Computed values

r2SCAN+rVV10 gives rocksalt-structured GaN with 16.7% of its cation sites taken by Zn and 16.7% by Ti (stress-free, one quasi-random Ga32Zn8Ti8N48 cell) a volume per cation site of 19.04 Å3.